{"formula": "B1 magnesium oxide", "case": "point defect Rh_{Mg}, charge -1, spin 1, about Oh symmetry", "xc": "PBEsol on HSE06 geometries", "summed spin population Σρ(Mg) [electrons]": 0.01, "summed spin population Σρ(O) [electrons]": 0.44, "summed spin population Σρ(Rh) [electrons]": 1.54}